| Formula | Symmetry | Case | Functional | Remark | Result |
|---|---|---|---|---|---|
| stannite Ag2CoSnS4 | - | - | MS-PBEl | doubtful: it includes the strain energy of another functional's geometry | formation energy -0.21 eV/atom |
| PbSi6C3 | R3m | - | r²SCAN+rVV10 | - | volume 14.9 Å³/atom |
| 1T-TiSe2 | P-3m1, #164 | -0.75% strain applied along the [11-20] axis | r²SCAN+D3(BJ) | - | density of states within about 0.2 eV of the Fermi level 0.226 states/eV per atom; mean Fermi velocity 3.337 10⁵ m/s; energy relative to the unstrained cell 0.525 meV/atom; uniaxial stress, positive in tension -0.872 GPa |
| Cs2Rb2NiPdSe4 | Pmm2, #25 | - | AM05+U | - | calculated band gap 0.80 eV |
| BiTlF6 | R-3, #148 | - | PBEsol | doubtful: it relaxed to a cell whose proportions differ from the given one's by over 8% | elastic Debye temperature 159.4 K |
| Mg2HfPO6 | R3 | - | SevenNet-0 (machine-learned potential) | - | elastic constant C11 109.2 GPa; elastic constant C12 85.02 GPa; elastic constant C13 7.97 GPa; elastic constant C33 91.62 GPa; elastic constant C44 16.07 GPa |
| tetragonal CHN | - | 2 GPa | vdW-DF-cx | - | calculated band gap 5.72 eV |
| FePdPt2Ni4 | P-4m2, #115 | 6 GPa | PBEsol | - | density of states within about 0.4 eV of the Fermi level 1.195 states/eV per atom; spin polarisation near the Fermi level -37.33 %; largest spin moment on one atom 2.859 μB |
| InScN2 | P-3m1, #164 | - | PBEsol | - | volume 13.9 Å³/atom |
| Fe5Ga | P4/mmm, #123 | - | PBEsol | - | density of states within about 0.2 eV of the Fermi level 1.160 states/eV per atom; spin polarisation near the Fermi level -9.03 %; shear modulus (Hill average) 75.22 GPa; Young's modulus (Hill average) 193.3 GPa; elastic constant C11 186.6 GPa; elastic constant C12 99.97 GPa |
| NiPt7Sn | Imm2, #44 | - | PBEsol | - | volume 15.0 Å³/atom |
| LuInCl6 | C2/c | - | rev-vdW-DF2 | - | formation energy -1.82 eV/atom |
| ZnGeN2 | R3m, #160 | - | PET-OMAD-S (machine-learned potential) | - | lowest optical phonon at the zone centre (negative if imaginary) 119.7 cm⁻¹ |
| Co4Ni4N | I4/mmm, #139 | +3.6% strain applied along the [001] axis | HSE06 | - | density of states within about 0.2 eV of the Fermi level 0.334 states/eV per atom; spin polarisation near the Fermi level -46.78 %; largest spin moment on one atom 2.142 μB |
| Co3Ge2S2 | R-3m, #166 | - | PBEsol | - | density of states within about 0.2 eV of the Fermi level 0.631 states/eV per atom; spin polarisation near the Fermi level 13.60 %; largest spin moment on one atom 0.150 μB |
| CaMo2O5 | Pmmn | - | SevenNet-l3i5 (machine-learned potential) | doubtful: it relaxed to a cell whose proportions differ from the given one's by over 8% | volume 15.1 Å³/atom |